Simulation summary

BaMg(CO3)2 (R-3) / PBEsol / ρ_calc: 3.85 g/cm3 [observed: BaMg(CO3)2 (norsethite): density 3.84 g/cm³]
Mn3AgAu (P4/nmm) / r2SCAN / ρ_calc: 9.83 g/cm3 / formation energy with respect to competing phases: 8 meV/atom / cohesive energy Ec: 3.39 eV per atom / Fermi-level density of states: 0.31 per eV per atom
Mg2Rh3Al2 (P4/mmm) / r2SCAN / ρ_calc: 6.62 g/cm3 / formation energy with respect to competing phases: 7 meV/atom / cohesive energy Ec: 4.72 eV per atom / Fermi-level density of states: 0.15 per eV per atom
MnVSe (F-43m) / PBE / ρ_calc: 7.22 g/cm3 / formation energy with respect to competing phases: 281 meV/atom / cohesive energy Ec: 4.17 eV per atom
CaZrNi2Bi2 (I-42d) / r²SCAN+rVV10 / ρ_calc: 8.76 g/cm3 / cohesive energy Ec: 4.43 eV per atom
NaNb3B8 (P6/mmm) / r2SCAN / ρ_calc: 5.77 g/cm3 / cohesive energy Ec: 6.38 eV per atom / Fermi-level density of states: 0.17 per eV per atom
Ag2WO4 (P31m) / r2SCAN / ρ_calc: 8.23 g/cm3 / formation energy with respect to competing phases: 58 meV/atom / cohesive energy Ec: 4.93 eV per atom [observed: Ag2WO4 (high-temperature, Pnn2): density 7.88 g/cm³]
NaCaAu2P2 (P-3m1) / r2SCAN / ρ_calc: 6.84 g/cm3 / formation energy with respect to competing phases: 8 meV/atom / cohesive energy Ec: 3.52 eV per atom / Fermi-level density of states: 0.16 per eV per atom
Li2V8Au3H7 (I-4m2) / PBEsol / ρ_calc: 8.59 g/cm3 / Fermi-level density of states: 0.38 per eV per atom
PbI2 (R3m) / r²SCAN+rVV10 / ρ_calc: 6.14 g/cm3 / formation energy with respect to competing phases: 80 meV/atom / cohesive energy Ec: 2.66 eV per atom [observed: PbI2 (P-3m1): density 6.2 g/cm³ (300 K), cohesive energy 139.7 kcal/mol, or 2.019 eV per atom]
Zn2(SeO3)Cl2 (P21/c) / r²SCAN+D4 / ρ_calc: 3.72 g/cm3 / formation energy with respect to competing phases: 1 meV/atom [observed: Zn2(SeO3)Cl2 (sophiite, Pccn): density 3.64 g/cm³ (from X-ray cell)]
Ti2Au2Cd9 (I4/mmm) / r²SCAN+rVV10 / ρ_calc: 9.71 g/cm3 / formation energy with respect to competing phases: 14 meV/atom / cohesive energy Ec: 2.40 eV per atom / Fermi-level density of states: 0.33 per eV per atom
BaCdSbH (P4/nmm) / r²SCAN+rVV10 / ρ_calc: 6.19 g/cm3 / cohesive energy Ec: 2.90 eV per atom
Cd(SeCN)2 (C2/m) / r2SCAN / ρ_calc: 3.51 g/cm3 / formation energy with respect to competing phases: 387 meV/atom / cohesive energy Ec: 4.26 eV per atom
CsIn(OH)4 (C2) / r2SCAN / ρ_calc: 4.32 g/cm3 / formation energy with respect to competing phases: 37 meV/atom / cohesive energy Ec: 3.75 eV per atom
Rb3As2Cl9 (P-3m1) / r²SCAN+rVV10 / ρ_calc: 3.11 g/cm3 / formation energy with respect to competing phases: -35 meV/atom / cohesive energy Ec: 3.01 eV per atom
Tl2ZrCl6 (P21/c) / r²SCAN+rVV10 / ρ_calc: 4.81 g/cm3 / formation energy with respect to competing phases: -83 meV/atom / cohesive energy Ec: 3.89 eV per atom [observed: Tl2ZrCl6 (Fm-3m): density 4.65 g/cm³]
K2NaGaH6 (Fm-3m) / r2SCAN / ρ_calc: 2.25 g/cm3 / formation energy with respect to competing phases: 50 meV/atom / cohesive energy Ec: 2.18 eV per atom
CrB-type ZrSi / r2SCAN / ρ_calc: 5.62 g/cm3 / formation energy with respect to competing phases: -103 meV/atom / cohesive energy Ec: 6.16 eV per atom / Fermi-level density of states: 0.24 per eV per atom [observed: ZrSi (phase not stated): density 5.56 g/cm³ (X-ray)]
TlI (P63/mmc) / r²SCAN+rVV10 / ρ_calc: 5.24 g/cm3 / cohesive energy Ec: 2.49 eV per atom [observed: TlI (Cmcm): cohesive energy 2.2 eV per atom (heats of formation); TlI (β): density 7.3 g/cm³]
AcAgSb2 (Imm2) / r²SCAN+rVV10 / ρ_calc: 8.48 g/cm3 / cohesive energy Ec: 3.98 eV per atom / Fermi-level density of states: 0.205 per eV per atom
BaC2O2N2 (R-3c) / r²SCAN+rVV10 / ρ_calc: 3.82 g/cm3 / formation energy with respect to competing phases: -22 meV/atom / cohesive energy Ec: 6.11 eV per atom
LuRu3Si2 (P6/mmm) / r2SCAN / ρ_calc: 9.43 g/cm3 / formation energy with respect to competing phases: 116 meV/atom / cohesive energy Ec: 6.08 eV per atom / Fermi-level density of states: 0.59 per eV per atom
K2Cd2Si2O7 (P-31m) / r2SCAN / ρ_calc: 4.62 g/cm3 / formation energy with respect to competing phases: -2 meV/atom / cohesive energy Ec: 4.84 eV per atom